HISS gives an O vacancy with added H near the interface of amorphous HfO2 on amorphous SiO2 (model 2) (1.0 Å into the amorphous HfO2 from interface 1) (remark: one site in one model; shallow levels aren't counted; the passivant doesn't stay bonded at the defect; a nearby site is lower; a lower state of another sort isn't counted; its depth differs with its charge) an equilibrium charge state for E_F = E_VBM of a-HfO2 of 3 e and a q at E_F = E_CBM of amorphous HfO2 of 1 e.